Calculated properties

formula, method, remark, result
"interface of LaSc0.75Ga0.25O3 with BiScO3, (001) orientation, at the in-plane lattice constant of LaSc0.75Ga0.25O3", a dielectric-dependent hybrid + spin-orbit coupling, -, valence band offset E_v(LaSc0.75Ga0.25O3) − E_v(BiScO3) -0.935 eV; computed band gap E_g of LaSc0.75Ga0.25O3 6.390 eV; computed band gap E_g of BiScO3 3.501 eV
"interface of β-AlGa0.75In0.25O3 with β-In0.5Al1.5O3, (001) orientation, at the in-plane lattice constant of β-Ga2O3", a dielectric-dependent hybrid + spin-orbit coupling, this method failed a lab check: barrier for holes, valence band offset E_v(β-AlGa0.75In0.25O3) − E_v(β-In0.5Al1.5O3) 0.158 eV
"interface of Zn0.1875Mg0.8125Se0.8125Te0.1875 with In0.4375Al0.25Ga0.3125As0.25P0.125Sb0.625, (110) orientation, at the in-plane lattice constant of GaSb", HSE06 + spin-orbit coupling, -, valence band offset E_v(Zn0.1875Mg0.8125Se0.8125Te0.1875) − E_v(In0.4375Al0.25Ga0.3125As0.25P0.125Sb0.625) -1.570 eV; computed band gap E_g of Zn0.1875Mg0.8125Se0.8125Te0.1875 2.580 eV; computed band gap E_g of In0.4375Al0.25Ga0.3125As0.25P0.125Sb0.625 0.722 eV
"interface of GaP0.125As0.875 with Ge, (110) orientation, at the in-plane lattice constant of Ge", HSE06 + spin-orbit coupling, -, valence band offset E_v(GaP0.125As0.875) − E_v(Ge) -0.617 eV; computed band gap E_g of GaP0.125As0.875 1.388 eV; computed band gap E_g of Ge 0.716 eV
"interface of β-Ga1.75Al0.25O3 with β-Ga2O3, (001) orientation, at the in-plane lattice constant of β-AlGaO3", a dielectric-dependent hybrid + spin-orbit coupling, this method failed a lab check: barrier for holes, valence band offset E_v(β-Ga1.75Al0.25O3) − E_v(β-Ga2O3) 0.002 eV
"interface of YInO3 with Ba0.5Sr0.5Sn0.75Ge0.25O3, (001) orientation, at the in-plane lattice constant of Ba0.5Sr0.5Sn0.75Ge0.25O3", a dielectric-dependent hybrid + spin-orbit coupling, -, valence band offset E_v(YInO3) − E_v(Ba0.5Sr0.5Sn0.75Ge0.25O3) 0.553 eV; computed band gap E_g of YInO3 4.775 eV; computed band gap E_g of Ba0.5Sr0.5Sn0.75Ge0.25O3 3.193 eV
"interface of Ge with Ga0.875Al0.125As, (110) orientation, at the in-plane lattice constant of GaAs", HSE06 + spin-orbit coupling, -, valence band offset E_v(Ge) − E_v(Ga0.875Al0.125As) 0.674 eV; computed band gap E_g of Ge 0.711 eV; computed band gap E_g of Ga0.875Al0.125As 1.441 eV
"interface of SrGe0.75Zr0.25O3 with CaGeO3, (001) orientation, at the in-plane lattice constant of YGaO3", a dielectric-dependent hybrid + spin-orbit coupling, -, valence band offset E_v(SrGe0.75Zr0.25O3) − E_v(CaGeO3) 0.035 eV; computed band gap E_g of SrGe0.75Zr0.25O3 5.046 eV; computed band gap E_g of CaGeO3 4.252 eV
"interface of β-AlGaO3 with β-Al0.25In0.5Ga1.25O3, (010) orientation, at the in-plane lattice constant of β-Ga2O3", a dielectric-dependent hybrid + spin-orbit coupling, this method failed a lab check: barrier for holes, valence band offset E_v(β-AlGaO3) − E_v(β-Al0.25In0.5Ga1.25O3) -0.136 eV
"interface of BaSnO3 with LaYO3, (001) orientation, at the in-plane lattice constant of BaSnO3", a dielectric-dependent hybrid + spin-orbit coupling, -, valence band offset E_v(BaSnO3) − E_v(LaYO3) -0.557 eV; computed band gap E_g of BaSnO3 3.031 eV; computed band gap E_g of LaYO3 6.851 eV
"interface of InAs0.125P0.75Sb0.125 with Hg0.1875Zn0.6875Mg0.125Se, (110) orientation, at the in-plane lattice constant of InP", HSE06 + spin-orbit coupling, -, valence band offset E_v(InAs0.125P0.75Sb0.125) − E_v(Hg0.1875Zn0.6875Mg0.125Se) 0.798 eV; computed band gap E_g of InAs0.125P0.75Sb0.125 0.847 eV; computed band gap E_g of Hg0.1875Zn0.6875Mg0.125Se 1.587 eV
"interface of β-Ga2O3 with β-Al0.75In0.5Ga0.75O3, (001) orientation, at the in-plane lattice constant of β-Ga2O3", a dielectric-dependent hybrid + spin-orbit coupling, this method failed a lab check: barrier for holes, valence band offset E_v(β-Ga2O3) − E_v(β-Al0.75In0.5Ga0.75O3) -0.112 eV
"interface of LaAlO3 with YGaO3, (001) orientation, at the in-plane lattice constant of YGaO3", a dielectric-dependent hybrid + spin-orbit coupling, -, valence band offset E_v(LaAlO3) − E_v(YGaO3) 0.226 eV; computed band gap E_g of LaAlO3 5.652 eV; computed band gap E_g of YGaO3 6.492 eV
"interface of Ag0.5Na0.5NbO3 with CaTi0.5Sn0.5O3, (001) orientation, at the in-plane lattice constant of SrTiO3", a dielectric-dependent hybrid + spin-orbit coupling, -, valence band offset E_v(Ag0.5Na0.5NbO3) − E_v(CaTi0.5Sn0.5O3) 1.139 eV; computed band gap E_g of Ag0.5Na0.5NbO3 2.487 eV; computed band gap E_g of CaTi0.5Sn0.5O3 5.273 eV
"interface of Mg0.0625Zn0.9375Se with Ge, (110) orientation, at the in-plane lattice constant of GaAs", HSE06 + spin-orbit coupling, -, valence band offset E_v(Mg0.0625Zn0.9375Se) − E_v(Ge) -1.613 eV; computed band gap E_g of Mg0.0625Zn0.9375Se 2.373 eV; computed band gap E_g of Ge 0.711 eV
"interface of MgTe0.25Se0.75 with AlSb, (110) orientation, at the in-plane lattice constant of InAs", HSE06 + spin-orbit coupling, -, valence band offset E_v(MgTe0.25Se0.75) − E_v(AlSb) -1.841 eV; computed band gap E_g of MgTe0.25Se0.75 2.886 eV; computed band gap E_g of AlSb 1.362 eV